Simulation summary

At the HSE06 level, Mg2Hg3SeTe4 in R3m, no. 160 shows a theoretical band gap of 0.4 eV.

At the HSE06 level, Cd4S2SeTe in C2/m shows a theoretical band gap of 0.0 eV.

At the vdW-DF level, NaSr2LaSe4 in P2/m, no. 10 (-0.5% biaxial strain parallel to (001)) shows a theoretical band gap of 1.6 eV.

According to HSE06, Nb2SnS6 in P-3m1, no. 164 has a theoretical band gap of 0.0 eV.

According to r²SCAN+D3(BJ), Nb8Tl in Fmmm (on the lattice of Nb8Al) has a theoretical band gap of 0.0 eV.

According to optB88-vdW, MoW2N6 in C222, no. 21 (P = 1 GPa) has a theoretical band gap of 0.7 eV.

According to HSE06+D3(BJ), P2S in P21/m, no. 11 has a theoretical band gap of 0.9 eV.

At the HSE12 level, HgCN2 in P21/c, no. 14 shows a theoretical band gap of 3.4 eV.